| Compound | Symmetry | Functional | Result |
|---|---|---|---|
| Te₃Br | P1̄, triclinic | r²SCAN+rVV10 | me* at 5° from [111] 0.15 mₑ; me* at 11° from [11̄1̄] 1.2 mₑ; conduction-band effective mass along the [011̄] axis 2.0 mₑ |
| K₂Ba₃Cu₂Sb₂S₁₀ | C2/m, monoclinic | r²SCAN+rVV10 | effective electron mass in the b direction 0.58 mₑ; conduction-band effective mass at 5° from the normal to the (001) plane 0.92 mₑ; electron m* at 5° relative to the a axis 2.6 mₑ |
| Na₄LaNp₃Se₈ | R3̄m, rhombohedral | r²SCAN+rVV10 | electron effective mass in the ab plane 0.45 mₑ; electron effective mass along c 0.74 mₑ |
| Na3Ba3Bi2As | P-62m | r²SCAN+rVV10 | electron effective mass in the ab plane 0.17 mₑ; electron effective mass along c 0.22 mₑ |
| GaAl₂Te₃ | C2/m, monoclinic | r²SCAN+rVV10 | conduction-band effective mass at 3° from the normal to the (001) plane 0.36 mₑ; effective electron mass in the b direction 0.46 mₑ; electron m* at 3° relative to the a axis 0.70 mₑ |
| RaSi₆ON₈ | Imm2, orthorhombic | r2SCAN | effective electron mass in the a direction 0.86 mₑ; electron effective mass along c 0.88 mₑ; effective electron mass in the b direction 1.2 mₑ |
| BaPb₂(BO₃)₂ | P3̄, trigonal | r²SCAN+rVV10 | electron effective mass in the ab plane 0.82 mₑ; electron effective mass along c 3.0 mₑ |
| Cs₂CdBr₂F₂ | I4/mmm, tetragonal | r²SCAN+rVV10 | electron effective mass in the ab plane 0.60 mₑ; electron effective mass along c 0.30 mₑ |
| Rb₂Sc₂PaSe₆ | C2/m, monoclinic | r²SCAN+rVV10 | electron m* at 6° relative to the a axis 1.1 mₑ; effective electron mass in the b direction 1.5 mₑ; conduction-band effective mass at 6° from the normal to the (001) plane 2.1 mₑ |
| K5SiO4(OH) | C2/m | r2SCAN | me* at 17° from [101̄] 0.50 mₑ; effective electron mass in the b direction 0.51 mₑ; me* at 11° from [101] 0.57 mₑ |
| K₆CuF₁₂ | R3̄, rhombohedral | r2SCAN | electron effective mass in the ab plane 12 mₑ; electron effective mass along c 7.8 mₑ |
| Ti₃Pd₄As₄ | I4̄2m, tetragonal | r2SCAN | electron effective mass in the ab plane 1.1 mₑ; electron effective mass along c 0.86 mₑ |
| Na₂Re₃S₆ | C2/c, monoclinic | r2SCAN | effective electron mass in the a direction 1.5 mₑ; conduction-band effective mass normal to the (001) plane 2.2 mₑ; effective electron mass in the b direction 4.8 mₑ |
| PrSeF | P4/nmm, tetragonal | r2SCAN | electron effective mass in the ab plane 0.30 mₑ; electron effective mass along c 1.0 mₑ |
| NaMnBrCl₂ | Cmcm, orthorhombic | r²SCAN+U | effective electron mass in the a direction 0.75 mₑ; effective electron mass in the b direction 5.3 mₑ |
| Rb3Li2F5 | I4/mmm | r2SCAN | electron effective mass in the ab plane 0.52 mₑ; electron effective mass along c 0.76 mₑ |
| C15H18Cl2O | C2 | r²SCAN+rVV10 | conduction-band effective mass at 14° from the normal to the (001) plane 3.2 mₑ; electron m* at 14° relative to the a axis 9.1 mₑ; effective electron mass in the b direction 35 mₑ |
| barium hexafluorogermanate | R3̄, rhombohedral | r2SCAN | electron effective mass in the ab plane 0.61 mₑ; electron effective mass along c 0.67 mₑ |
| AcOsH5 | Cmcm | r2SCAN | electron effective mass along c 0.33 mₑ; effective electron mass in the a direction 2.9 mₑ; effective electron mass in the b direction 3.2 mₑ |
| C₁₆H₁₈Se₂ | P1̄, triclinic | r²SCAN+rVV10 | me* at 3° from [101̄] 0.51 mₑ; me* at 19° from [101] 7.5 mₑ; effective electron mass along a direction 3° from [010] 19 mₑ |
| Zr₂ON₂ | P1, triclinic | r2SCAN | me* at 19° from [101] 0.66 mₑ; me* at 17° from [101̄] 0.71 mₑ; effective mass of electrons (15° from the normal to the a–c plane) 0.81 mₑ |
| LiPbP | R3̄m, rhombohedral | r²SCAN+rVV10 | electron effective mass in the ab plane 0.40 mₑ; electron effective mass along c 0.43 mₑ |
| Tl₃PO₃S | P6₃, hexagonal | r²SCAN+rVV10 | electron effective mass in the ab plane 0.68 mₑ; electron effective mass along c 0.52 mₑ |
| Ra2PoSe2 | I4/mmm | r²SCAN+rVV10 | electron effective mass in the ab plane 0.83 mₑ; electron effective mass along c 0.40 mₑ |